Simulation summary

At the DFT (r2SCAN) level, Co substituting for Mo at the coincidence interface of tetragonal MoSi2(110) with Ti-terminated TiN(111) (Γ = 1/0.71 atoms/nm², 4:9 interface supercell, twisted by 0.1°, TiN lattice strained 0.9% and 0.6%) (remark: not checked against measurements; an idealized interface, with no sites tried inside the TiN; the conductor would break within itself first) shows a free-surface segregation energy E_seg^FS (solute on the TiN fracture surface, referenced to a substitutional site in bulk MoSi2, negative if bound) of 0.34 eV.

At the DFT (r2SCAN) level, P in place of Si at the MoSi2(110) (tetragonal) / TaN(0001) (WC-type, Ta-terminated) coincidence interface (Γ = 1/0.71 atoms/nm², 4:9 interface supercell, twisted by 0.1°, TaN lattice strained 2.8% and 2.5%) (remark: not checked against measurements; an idealized interface, with no sites tried inside the TaN; the host has moments that may be an artifact; the conductor would break within itself first) shows an energy to move a solute from a substitutional site in bulk MoSi2 to the MoSi2 fracture surface (negative if bound) of -0.37 eV.

According to DFT (r2SCAN), Co substituted for Mo at the coincidence interface of tetragonal MoSi2(110) and the Si-terminated 3C-SiC(111) surface (Γ = 1/0.71 atoms/nm², 4:9 interface supercell, twisted by 0.1°, SiC lattice strained -2% and -2.3%) (remark: not checked against measurements; an idealized interface, with no sites tried inside the SiC) has an energy to move a solute from a substitutional site in bulk MoSi2 to the MoSi2 fracture surface (negative if bound) of -2.32 eV.

At the DFT (r2SCAN) level, Cl substituting for Mo at the (103)[010] symmetric tilt grain boundary in C11b MoSi2 (one solute atom per 0.99 nm²) (remark: not checked against measurements) shows a ΔE_seg,surf vs substitutional site in bulk MoSi2, as-cleaved solute position, negative if bound of -6.79 eV.